Ag2CaGe in No. 225 was studied in HSEsol, where its Voigt-Reuss-Hill Poisson ratio ν_VRH equals 0.436. Measurements on Ar (Fm-3m) find a Poisson's ratio of 0.261 (solid, 76.8 K, Hill average of single-crystal elastic constants). fcc Ar was studied in rev-vdW-DF2, where its Voigt-Reuss-Hill Poisson ratio ν_VRH equals 0.277. MgHf3N4 in No. 221 was studied in HSE, where its Voigt-Reuss-Hill Poisson ratio ν_VRH equals 0.212, its longitudinal sound speed in the polycrystalline material equals 6.711 km/s, its isotropic aggregate V_S equals 4.058 km/s and its Debye temperature from elastic constants equals 595.8 K. MgCu2-type ZrW2 was studied in r²SCAN, where its Voigt-Reuss-Hill Poisson ratio ν_VRH equals 0.317, its longitudinal sound speed in the polycrystalline material equals 5.049 km/s, its isotropic aggregate V_S equals 2.615 km/s and its Debye temperature from elastic constants equals 329.2 K. Within GGA-PBEsol, perovskite-type LaRh3B is found to have a Voigt-Reuss-Hill Poisson ratio ν_VRH of 0.329, a longitudinal sound speed in the polycrystalline material of 5.287 km/s, an isotropic aggregate V_S of 2.668 km/s and a Debye temperature from elastic constants of 360.6 K. KB6 in No. 221 was studied in r²SCAN, where its Voigt-Reuss-Hill Poisson ratio ν_VRH equals 0.184, its longitudinal sound speed in the polycrystalline material equals 11.20 km/s, its isotropic aggregate V_S equals 6.971 km/s and its Debye temperature from elastic constants equals 1039 K. Sr2ZrTaO6 in No. 225 was studied in GGA-PBEsol, where its Voigt-Reuss-Hill Poisson ratio ν_VRH equals 0.301, its longitudinal sound speed in the polycrystalline material equals 6.587 km/s, its isotropic aggregate V_S equals 3.514 km/s and its Debye temperature from elastic constants equals 490.7 K. Within SevenNet-l3i5 (machine-learned potential), Ru2NiSnSi2 in P4/mmm (on the lattice of Ru2NiGeSi2) is found to have a Voigt-Reuss-Hill Poisson ratio ν_VRH of 0.411, a longitudinal sound speed in the polycrystalline material of 6.097 km/s, an isotropic aggregate V_S of 2.368 km/s and a Debye temperature from elastic constants of 341.2 K. MnNi3S4 in No. 215 was studied in GAM, where its Voigt-Reuss-Hill Poisson ratio ν_VRH equals 0.277, its longitudinal sound speed in the polycrystalline material equals 4.988 km/s, its isotropic aggregate V_S equals 2.769 km/s and its Debye temperature from elastic constants equals 355.2 K. BaSrScFeO6 in No. 216 was studied in GGA-PBEsol (remark: not the ground state), where its Voigt-Reuss-Hill Poisson ratio ν_VRH equals 0.257, its longitudinal sound speed in the polycrystalline material equals 7.072 km/s, its isotropic aggregate V_S equals 4.043 km/s and its Debye temperature from elastic constants equals 582.5 K. Sc2Co3Al in P63/mmc was studied in HSE, where its Voigt-Reuss-Hill Poisson ratio ν_VRH equals 0.322, its longitudinal sound speed in the polycrystalline material equals 6.124 km/s, its isotropic aggregate V_S equals 3.141 km/s and its Debye temperature from elastic constants equals 436.6 K. ErNiAs in No. 216 was studied in r²SCAN, where its Voigt-Reuss-Hill Poisson ratio ν_VRH equals 0.285, its longitudinal sound speed in the polycrystalline material equals 4.494 km/s, its isotropic aggregate V_S equals 2.463 km/s and its Debye temperature from elastic constants equals 311.6 K.